Computed values

PBEsol on r²SCAN geometries predicts that Mo_Ru substitutional defect in amorphous Ru37Ta37N26 (site-averaged) (remark: not checked against measurements; a learned potential made the glass; only 2 sites gave a value; sites were chosen for an easy hop of the host's atom) has a solute–vacancy binding energy for an adjacent Ru vacancy (positive = attraction) of 0.10 eV, a vacancy exchange barrier with a neighboring Ru vacancy of 0.87 eV and a ΔEa vs Ru self-diffusion, vacancy hop (barrier difference − binding) of -0.62 eV.

r²SCAN gives Ir_Ru substitutional defect in amorphous Ru46W28N26 (site-averaged) (remark: not checked against measurements; a learned potential made the glass; only 2 sites gave a value; sites were chosen for an easy hop of the host's atom) a solute–vacancy binding energy for an adjacent Ru vacancy (positive = attraction) of 0.01 eV.

PBEsol on r²SCAN geometries gives Ir_Ru substitutional defect in amorphous Ru72B28 (site-averaged) (remark: not checked against measurements; a learned potential made the glass; sites were chosen for an easy hop of the host's atom) a solute–vacancy binding energy for an adjacent Ru vacancy (positive = attraction) of 0.08 eV and a vacancy exchange barrier with a neighboring Ru vacancy of 0.76 eV.

r²SCAN predicts that Cu_Ru substitutional defect in amorphous Ru80P20 (site-averaged) (remark: not checked against measurements; a learned potential made the glass; sites were chosen for an easy hop of the host's atom) has a solute–vacancy binding energy for an adjacent Ru vacancy (positive = attraction) of 0.12 eV and a vacancy exchange barrier with a neighboring Ru vacancy of 0.53 eV.

PBEsol on r²SCAN geometries predicts that Mg_Ru substitutional defect in amorphous Ru37Ta37N26 (site-averaged) (remark: not checked against measurements; a learned potential made the glass; only 1 site gave a value; sites were chosen for an easy hop of the host's atom) has a solute–vacancy binding energy for an adjacent Ru vacancy (positive = attraction) of -0.14 eV.

RPBE on r²SCAN geometries gives Nb_Ru substitutional defect in amorphous Ru50Ta50 (site-averaged) (remark: not checked against measurements; a learned potential made the glass; only 2 sites gave a value; sites were chosen for an easy hop of the host's atom) a solute–vacancy binding energy for an adjacent Ru vacancy (positive = attraction) of 0.07 eV and a vacancy exchange barrier with a neighboring Ru vacancy of 0.32 eV.

r²SCAN predicts that Ag_Ru substitutional defect in amorphous Ru50Ta50 (site-averaged) (remark: not checked against measurements; a learned potential made the glass; only 1 site gave a value; sites were chosen for an easy hop of the host's atom) has a solute–vacancy binding energy for an adjacent Ru vacancy (positive = attraction) of 0.17 eV and a vacancy exchange barrier with a neighboring Ru vacancy of 0.70 eV.

RPBE on r²SCAN geometries predicts that Ag_Ru substitutional defect in amorphous Ru70Ta30 (site-averaged) (remark: not checked against measurements; a learned potential made the glass; only 2 sites gave a value; sites were chosen for an easy hop of the host's atom) has a solute–vacancy binding energy for an adjacent Ru vacancy (positive = attraction) of 0.26 eV and a vacancy exchange barrier with a neighboring Ru vacancy of 0.09 eV.

PBEsol on r²SCAN geometries gives Ag_Ru substitutional defect in amorphous Ru80P20 (site-averaged) (remark: not checked against measurements; a learned potential made the glass; sites were chosen for an easy hop of the host's atom) a solute–vacancy binding energy for an adjacent Ru vacancy (positive = attraction) of 0.43 eV and a vacancy exchange barrier with a neighboring Ru vacancy of 0.66 eV.

r²SCAN predicts that W_Ru substitutional defect in amorphous Ru72B28 (site-averaged) (remark: not checked against measurements; a learned potential made the glass; sites were chosen for an easy hop of the host's atom) has a solute–vacancy binding energy for an adjacent Ru vacancy (positive = attraction) of 0.05 eV.

RPBE on r²SCAN geometries predicts that Na_Ru substitutional defect in amorphous Ru37Ta37N26 (site-averaged) (remark: not checked against measurements; a learned potential made the glass; some hops differ from the host atom's; only 2 sites gave a value; sites were chosen for an easy hop of the host's atom) has a solute–vacancy binding energy for an adjacent Ru vacancy (positive = attraction) of 0.70 eV.

RPBE on r²SCAN geometries predicts that Mo on Ru's site in amorphous Ru70Ta30 (mean over sites) (remark: not checked against measurements; a learned potential made the glass; some hops differ from the host atom's; sites were chosen for an easy hop of the host's atom) has a solute–vacancy binding energy for an adjacent Ru vacancy (positive = attraction) of 0.13 eV.

RPBE on r²SCAN geometries predicts that W_Ru substitutional defect in amorphous Ru50Ta50 (site-averaged) (remark: not checked against measurements; a learned potential made the glass; some hops don't start from their lowest state; only 2 sites gave a value; sites were chosen for an easy hop of the host's atom) has a solute–vacancy binding energy for an adjacent Ru vacancy (positive = attraction) of -0.21 eV and a vacancy exchange barrier with a neighboring Ru vacancy of 0.48 eV.

r²SCAN gives Mo on Ru's site in amorphous Ru80P20 (mean over sites) (remark: not checked against measurements; a learned potential made the glass; sites were chosen for an easy hop of the host's atom) a solute–vacancy binding energy for an adjacent Ru vacancy (positive = attraction) of 0.08 eV and a vacancy exchange barrier with a neighboring Ru vacancy of 0.68 eV.